monoclinic hafnium oxide, Os dopant on a Hf site, charge 0, spin 1, about C1 symmetry, nucleus: O with 1 Os at 1.94 Å and 2 Hf at 2.06 to 2.17 Å, 1.94 Å from the atom with the most spin | PBEsol on HSE06 geometries | isotropic part of the ¹⁷O hyperfine tensor: -2.21 MHz | ¹⁷O anisotropic HFCC A_aniso (A∥ = A_iso + 2A_aniso): -5.32 MHz | ¹⁷O NQCC: -3.68 MHz | spin density integrated over the atom's Voronoi cell: 0.130 electrons
alpha-alumina, Cl–Ga complex (Cl_O–Ga_Al), charge +2, spin 1/2, about C1 symmetry, nucleus: O with 3 Al at 1.86 to 2.01 Å, with the most spin | HSE | isotropic part of the ¹⁷O hyperfine tensor: -51.8 MHz | ¹⁷O anisotropic HFCC A_aniso (A∥ = A_iso + 2A_aniso): -96.6 MHz | ¹⁷O NQCC: -9.76 MHz | η: 0.28 | spin density integrated over the atom's Voronoi cell: 0.605 electrons | s-orbital spin population in the atom's PAW sphere: 0.011 electrons